Simulation summary

1. bond-breaking attack by two HF on the Si–C bond of the low-k SiOCH model cluster Si(OH)F2–CH3 in water, associative mechanism, not the lowest pathway located, 3 additional explicit waters, preformed etchant complex at 1 mol/L: DLPNO-CCSD(T)/CBS//B3LYP-D4 plus ωB97M-V/SMD solvation (remark: this method missed its lab check) ΔG‡(25 °C, largest rise from reactants or any earlier minimum) 157.4 kJ/mol
2. H2 on Mo(110) in the presence of preadsorbed acac (1.7 ligands/nm²), 1.75 nm² cell, acac: acetylacetonate: rev-vdW-DF2 (remark: the search may have missed a lower arrangement of the layer) shortest H-Mo distance (adsorbate H, surface Mo) 1.90 Å, intra-adsorbate H–H bond length 0.88 Å
3. a-InZnO (In:Zn = 1:5), O atom (bonded to 1 In and 2 Zn; 3.53 Å from the defect) at an O vacancy (charge +2; the missing O was bonded to 1 In and 3 Zn; nearest metals Zn at 1.7 Å, Zn at 1.9 Å, Zn at 2.5 Å, In at 2.7 Å and Zn at 3.3 Å): r²SCAN (remark: not checked against measurements; a learned potential made the glass; includes a lasting rearrangement of the glass; without the cell's charged background, about 0.2 eV higher per unit of positive charge; with the core hole its sign may differ) initial-state ΔBE(O 1s) vs. the O mean in the defect-free film -0.13 eV, initial-state ΔBE(O 1s) vs. the same atom without the defect -0.14 eV
4. clean platinum (111) surface, ordered monolayer of the phosphonic acid C10H6F17O3P (R-PO(OH)2 → RPO3* + H2, R = 1H,1H,2H,2H-perfluorodecyl), surface density 2.5 molecules per nm², 1 in each cell: rev-vdW-DF2 (remark: not checked against measurements) average reaction energy per adsorbate (uncoated surface and gas as reference, negative = favourable) -0.42 eV, ΔE_rxn per unit area (vs uncoated surface + gas, negative if exothermic) -1.0 eV/nm², work function of the bare surface 5.99 eV
5. HfO2(-111) (monoclinic, hydroxylated, terminal OH 2.3/nm², bridging OH 2.3/nm²), band of the O-H stretch of hydrogen-bonded OH bonded to two Hf (the higher in wavenumber of 2 such; one mode per cell) at the reacting site after the step O-H* + O-Hf(OH)3* → (O)2Hf(OH)2* + H2O (earlier: HfCl4 binds at O-H and loses Cl as HCl, then H2O replaces the grafted group's Cl with OH, releasing HCl (three times)), 1.3 nm² per periodic cell: rev-vdW-DF2 (remark: not checked against measurements; the product may have lower forms) infrared intensity per cell for polarization perpendicular to the surface 14 km/mol
6. gaseous CuCp(NCMe), name: (acetonitrile)(cyclopentadienyl)copper: binary-encounter-Bethe (BEB) theory on G0W0 levels//ωB97X-D3(BJ) (remark: not checked against measurements) kiz (Maxwellian, Te = 2 eV) 1.5e-15 m³/s, kiz (Maxwellian, Te = 3 eV) 7.9e-15 m³/s, kiz (Maxwellian, Te = 5 eV) 3.8e-14 m³/s, kiz (Maxwellian, Te = 10 eV) 1.7e-13 m³/s
7. amorphous 4:1:1 indium-gallium-zinc oxide, O atom (bonded to 4 In; 2.67 Å from the defect) at interstitial H (charge -1; as H on metal; nearest metals Zn at 1.6 Å, In at 2.4 Å, Ga at 2.9 Å, In at 3.0 Å and In at 3.0 Å): r²SCAN (remark: such values missed their lab check; a learned potential made the glass; usually not the lowest form at this charge) electric quadrupole coupling constant C_Q of the O-17 nucleus 2.34 MHz, quadrupole asymmetry parameter η 0.72
8. bare rutile SnO2(110), ordered monolayer of the carboxylic acid C7HF5O2 (R-COOH → RCOO* + H*, R = pentafluorophenyl, H* on a surface anion), 2.33 molecules per nm², 1 per cell: r2SCAN+rVV10 on rev-vdW-DF2 geometries (remark: this kind of calculation missed its lab check; sensitive to the slab's thickness; such changes were mostly too negative) work function shift relative to the uncoated surface, from the vacuum potential step in the absence of band bending -1.38 eV